Zr2Zn [I4/mmm, no. 139] by rev-vdW-DF2 (remark: not checked against measurements; has imaginary modes) → formation enthalpy at 298 K including harmonic vibrational contributions -0.183 eV/atom
W3O8 [Pbam, no. 55] by optB88-vdW//rev-vdW-DF2 (remark: not checked against measurements) → ΔHf(298 K) from W(s) and O2(g, 1 bar), harmonic approximation -2.333 eV/atom
cubic Laves phase HfZn2 by r2SCAN+rVV10//rev-vdW-DF2 (remark: not checked against measurements) → formation enthalpy at 298 K including harmonic vibrational contributions -0.301 eV/atom
red ZnP2 by r2SCAN+rVV10//rev-vdW-DF2 (remark: not checked against measurements) → heat of formation at 298 K from solid zinc and black phosphorus, with harmonic phonons -0.314 eV/atom
Pt5Al3 [Pbam, no. 55] by optB88-vdW//rev-vdW-DF2 → formation enthalpy at 298 K including harmonic vibrational contributions -0.912 eV/atom
corundum V2O3 [R-3c, no. 167] by rev-vdW-DF2 (remark: not checked against measurements; open d shells are described poorly without a U) → ΔHf(298 K) from V(s) and O2(g, 1 bar), harmonic approximation -2.430 eV/atom
ScCl [R-3m, no. 166] by optB88-vdW//rev-vdW-DF2 (remark: not checked against measurements; open d shells are described poorly without a U) → ΔHf(298 K) from Sc(s) and Cl2(g, 1 bar), harmonic approximation -1.627 eV/atom
Hf3Al2 [P42/mnm, no. 136] by optB88-vdW//rev-vdW-DF2 → formation enthalpy at 298 K including harmonic vibrational contributions -0.321 eV/atom